r²SCAN on r²SCAN+rVV10 geometries gives a surface Ni atom (bonded to 5 Si; 0.1 Å below the surface's top heavy atom; one of 4 alike) of clean NiSi(010) slab (Miller indices referred to the Pnma cell with b shortest) (remark: the thin slab distorts; the surface is metastable, as it has a lower form) a net Bader charge of the nickel atom in the ground state of -0.31 e and a Bader atomic charge q(Ni) in the core-hole final state, hole charge counted of 0.03 e.
transition-state theory on r²SCAN+rVV10 gives the reaction H* + H* → H2(g) (recombinative desorption) at the two atoms of one dimer (Ge-H and Ge-H) on Cl-terminated Ge(001)-(2×1) except at the reaction site (periodic surface cell, 2.56 nm²) (remark: this method missed its lab check on barriers) a log10 of the rate coefficient for crossing the barrier, in s⁻¹, at 300 °C of -4.4, a log10 of the rate coefficient for crossing the barrier, in s⁻¹, at 400 °C of -1.7 and a log10 of the rate coefficient for crossing the barrier, in s⁻¹, at 500 °C of 0.3.
LAK on r²SCAN geometries gives a Ga atom (bonded to 5 O; to 6 O without the defect; 2.52 Å from the defect) at interstitial H (charge +1; as a hydroxyl; nearest metals Ga at 2.5 Å, Ga at 2.5 Å, Ga at 2.7 Å, Ga at 2.7 Å and Ga at 2.8 Å) in amorphous In-Ga-Zn oxide (In:Ga:Zn = 1:4:1) (remark: such values missed their lab check; a learned potential made the glass) a ⁷¹Ga quadrupole coupling C_Q (eQV_zz/h) of 16.9 MHz.
DFT (r2SCAN) predicts that an O atom (bonded to 1 In, 1 Ga and 2 Zn; 3.22 Å from the defect) at an O vacancy (charge 0; the missing O was bonded to 1 In and 2 Zn; nearest metals Zn at 1.7 Å, Zn at 1.7 Å, In at 2.5 Å, Ga at 3.6 Å and Zn at 3.6 Å) in melt-quenched amorphous InGaZnO4 (quench rate 270 K/ps) (remark: not checked against measurements; a learned potential made the glass; with the core hole its sign may differ) has an O 1s binding energy shift in the initial-state approximation, relative to the O mean in the pristine film of 0.39 eV and an initial-state O 1s core-level shift (CLS) from the same atom's binding energy in the pristine structure of 0.06 eV.
r²SCAN+rVV10 predicts that tetragonal (P42/nmc) Hf0.5Zr0.5O2 with uncompensated vacancies on 3.12% of the O sites (clamped to the polar phase's (111) plane at -2% biaxial strain, in its own lowest orientation, one quasi-random Hf16Zr16O62 cell) (remark: the tetragonal cell is distorted, and is tetragonal only on average; the atoms moved further after the cell was relaxed, which leaves some stress) has a V per cation of 33.03 Å³ and an average in-plane stress (positive = tensile, negative = compressive) of -3.2 GPa.
scalar-relativistic CCSD(T) gives a single gas-phase pair of neutral Sc and Re atoms (state: lowest found, energy reference: free atoms) (remark: not checked against measurements; lacks spin-orbit coupling, which matters here) an E_int at R = 1 Å of 131.5 eV, an E_int at R = 1.1 Å of 79.87 eV, an E_int at R = 1.2 Å of 48.21 eV, an E_int at R = 1.3 Å of 28.36 eV, an E_int at R = 1.4 Å of 16.00 eV and an E_int at R = 1.5 Å of 8.573 eV.
rev-vdW-DF2 predicts that cyclo[C(CH2CH3)(O)CCCHCHCH](ads) → CH3CH2C(O)CCCHCHCH(ads) on Mo(321) (remark: not checked against measurements) has a ΔE of reaction with adsorbates at infinite separation of -0.29 eV.
transition-state theory on r²SCAN+rVV10 predicts that the reaction Mo(PhEt)2 → Mo(PhEt)* + PhEt* (Mo(PhEt)2 = bis(ethylbenzene)molybdenum) at a full inhibitor layer of trimethoxy(propyl)silane (bound by Si(nPr)(OMe)3 → SiC5H13O2* + CH3O*; 1.7 per nm²) on bare TiN(100) (1.78 nm² cell, gas at 10 Pa) (remark: not checked against measurements; from a constrained structure, not a true saddle; the final products' energy is unknown; with estimated vibrations) has a log10 of the net turnover frequency in s⁻¹ at 150 °C, neglecting competing reactions of -50.9, a log10 of the net turnover frequency in s⁻¹ at 250 °C, neglecting competing reactions of -41.6 and a log10 of the net turnover frequency in s⁻¹ at 350 °C, neglecting competing reactions of -35.2.
LAK on r²SCAN geometries gives an O atom (bonded to 4 Zn; 3.34 Å from the defect) at interstitial H (charge -1; as a hydroxyl; nearest metals Zn at 2.2 Å, Zn at 2.4 Å, Zn at 2.4 Å, Ga at 2.6 Å and In at 2.9 Å) in a-InGaZnO (In:Ga:Zn = 1:1:4) (remark: such values missed their lab check; a learned potential made the glass; it may ionize in a larger cell; metals trap two of the electrons, and in HSE06 such forms are almost never as stable as charge +1) a C_Q (e²qQ/h) of ¹⁷O of -1.13 MHz.
PBEsol on r²SCAN geometries gives a silicon interstitial (Si_i) in WC in P-6m2, hexagonal (remark: not checked against measurements) a Si defect formation energy (reference: elemental bulk Si) of 5.53 eV.
DD-PBE0 on HSE06 geometries predicts that P on Si's site next to interstitial N in 4H-SiC in P63mc (4H polytype, charge +1, spin 1/2, on the quasi-cubic site of Si, about C1 symmetry, nucleus: C with 4 Si at 1.86 to 1.88 Å, 2.83 Å from the atom with the most spin, mean of 2 alike) has a carbon-13 contact hyperfine coupling of 12.9 MHz, an axial component b of the carbon-13 hyperfine tensor (A∥ = a + 2b) of 2.58 MHz and a spin-up minus spin-down electron count in the atom's Voronoi cell of 0.023 electrons.
transition-state theory on rev-vdW-DF2//r²SCAN+rVV10 gives the reaction Ru(tmm)(CO)3 → Ru(tmm)(CO)2* + CO (Ru(tmm)(CO)3 = tricarbonyl(trimethylenemethane)ruthenium) at a full inhibitor layer of acetylacetone (enol) (bound by Hacac + OH* → C5H7O2* + H2O; 3.3 per nm²) on amorphous HfO2 with 6.7 OH/nm² (10 Pa gas pressure, 1.19 nm² cell) (remark: not checked against measurements; from a constrained structure, not a true saddle; one patch of a glass that a learned potential made; the final products' energy is unknown; with estimated vibrations) a log10 of the net turnover frequency in s⁻¹ at 150 °C, neglecting competing reactions of -45.5, a log10 of the net turnover frequency in s⁻¹ at 250 °C, neglecting competing reactions of -36.9 and a log10 of the net turnover frequency in s⁻¹ at 350 °C, neglecting competing reactions of -31.0.